DFT results

r2SCAN+D4 run on AgRhP2O7 in #14 finished: V/N = 11.6 Å3/atom
DFT-r2SCAN run on Gd9BiO15 in P-1 finished: V/N = 15.0 Å3/atom